DFT results

[r2SCAN meta-GGA] amorphous InGaZnO4 with a low mass density of 5.53 g cm⁻³, O atom (bonded to 1 In, 1 Ga and 1 Zn; to 2 In and 1 Ga without the defect; 2.86 Å from the defect) at an O vacancy holding one H (charge -1; as H on metal; the missing O was bonded to 1 In, 1 Ga and 1 Zn; nearest metals Ga at 1.8 Å, Zn at 1.9 Å, In at 2.6 Å, Ga at 2.8 Å and Ga at 3.4 Å) (remark: not checked against measurements; a learned potential made the glass; metals trap two of the electrons, and in HSE06 such forms are almost never as stable as charge +1; without the cell's charged background, about 0.2 eV higher per unit of positive charge; with the core hole its sign may differ): initial-state O 1s binding-energy shift (relative to its element's mean in the defect-free film) = 0.04 eV, initial-state O 1s binding-energy shift (relative to the same atom without the defect) = -0.46 eV